[a collision-limit estimate on PBE0-D3(BJ)] gas-phase reaction MgCp2(NH2Me) → MgCp2 + MeNH2 (remark: not checked against measurements): common logarithm of an upper bound on the high-pressure-limit rate constant in s⁻¹ at 200 °C = 11.8, common logarithm of an upper bound on the high-pressure-limit rate constant in s⁻¹ at 300 °C = 12.7
[a collision-limit estimate on PBE0-D3(BJ)] the gas-phase reaction SeFCl → SeCl + F (remark: not checked against measurements): common logarithm of an upper bound on the high-pressure-limit rate constant in s⁻¹ at 200 °C = -19.3, common logarithm of an upper bound on the high-pressure-limit rate constant in s⁻¹ at 300 °C = -13.2, common logarithm of an upper bound on the high-pressure-limit rate constant in s⁻¹ at 400 °C = -8.9
[a collision-limit estimate on ωB97M-V//PBE0-D3(BJ)] gas-phase reaction SbH2(OiPr) → SbH2 + OiPr (remark: not checked against measurements): common logarithm of an upper bound on the high-pressure-limit rate constant in s⁻¹ at 200 °C = -11.3, common logarithm of an upper bound on the high-pressure-limit rate constant in s⁻¹ at 300 °C = -6.1, common logarithm of an upper bound on the high-pressure-limit rate constant in s⁻¹ at 400 °C = -2.5
[a collision-limit estimate on ωB97M-V//PBE0-D3(BJ)] gas-phase reaction ZrH(OMe)3 → Zr(OMe)3 + H (remark: not checked against measurements): common logarithm of an upper bound on the high-pressure-limit rate constant in s⁻¹ at 200 °C = -17.5, common logarithm of an upper bound on the high-pressure-limit rate constant in s⁻¹ at 300 °C = -11.4, common logarithm of an upper bound on the high-pressure-limit rate constant in s⁻¹ at 400 °C = -7.1